DFT results

interstitially incorporated C close to where the Al2O3 film meets the 4H-SiC(0001) substrate, 5.4 Å inside 4H-SiC at interface 2 with Al2O3 (C face, (000-1)), bonds to 1 C plus 2 Si in the +2 charge state and to 4 Si in the -2 charge state by HISS (remark: one site in one model; the defect moves or rebonds away from this site; its depth differs with its charge; the same calculation in HSE06 missed its lab check) -> (-1/-2) charge transition level above the VBM of 4H-SiC 3.04 eV
monoclinic HfO2 (space group P21/c), In on Hf's site next to Ta on Hf's site, charge -1, spin 1/2, about C1 symmetry by PBEsol on HSE06 geometries -> spin population summed over all Hf atoms 0.15 electrons, spin population summed over all In atoms 0.01 electrons, spin population summed over all O atoms 0.29 electrons, spin population summed over all Ta atoms 0.56 electrons
cubic NiSi2 (space group Fm-3m, No. 225), oxygen at an interstitial site, lowest-energy site, O coordinated by 2 Si and 1 Ni, O from H2O with H2 as by-product by DFT-r2SCAN (remark: not checked against measurements) -> heat of solution without zero-point correction 1.48 eV, solution energy E_sol including zero-point energy 1.27 eV
the gas-phase protolysis Al(CH3)2Cl + PH3 → Al(CH3)2(PH2) + HCl by transition-state theory with Eckart tunneling on PW6B95-D3(BJ)//ωB97X-D3(BJ) (remark: the same calculation in ωB97M-V missed its lab check on rates) -> common logarithm of the high-pressure limiting rate coefficient in cm³ molecule⁻¹ s⁻¹ at 100 °C -28.4, common logarithm of the high-pressure limiting rate coefficient in cm³ molecule⁻¹ s⁻¹ at 200 °C -25.2, common logarithm of the high-pressure limiting rate coefficient in cm³ molecule⁻¹ s⁻¹ at 300 °C -23.1, common logarithm of the high-pressure limiting rate coefficient in cm³ molecule⁻¹ s⁻¹ at 400 °C -21.5
the reaction HCOOH* → HCOO* + H* on Ru(0001) precovered with 1.3 chd per nm², 1.59 nm² cell, chd: 1,3-cyclohexadiene by rev-vdW-DF2 (remark: this method missed its lab check on clean surfaces' barriers; the search may have missed a lower arrangement of the layer; any barrier to entering the layer is left out) -> TS energy vs. gas-phase reactant -0.61 eV
ZnO, silicon–silver defect pair (Si_Zn–Ag_Zn), charge +2, spin 1/2, about C1 symmetry, nucleus: O with 3 Zn at 1.93 to 2.02 Å and 1 Ag at 2.09 Å, 2.09 Å from the atom with the most spin by DFT-HSE06 -> ¹⁷O isotropic hyperfine coupling constant -16.5 MHz, electron–nuclear dipolar coupling constant T for ¹⁷O (A∥ = A_iso + 2T) -20.2 MHz, ¹⁷O NQCC -1.47 MHz, EFG asymmetry parameter η 0.27, N↑ − N↓ in the atom's Voronoi cell 0.117 electrons, s-orbital spin population in the atom's PAW sphere 0.003 electrons
O diffusion along the Σ7 (321)[-111] symmetric tilt grain boundary in bcc Mo by DFT-PBEsol (remark: the same calculation in r2SCAN missed its lab check) -> Ea along [-111], with any defect formation energy included 0.48 eV, Ea along [1-45], with any defect formation energy included 2.52 eV
Cl on O's site in amorphous In-Ga-Zn oxide (In:Ga:Zn = 1:1:4), at an O site originally bonded to Zn at 1.91 Å, Zn at 1.92 Å, In at 2.08 Å by DFT-HSE06 (remark: a learned potential made the glass; not checked against measurements; one site in one model; one of its charges may have a lower form; includes a lasting rearrangement of the glass) -> (+/-) level's depth below the conduction band minimum -0.80 eV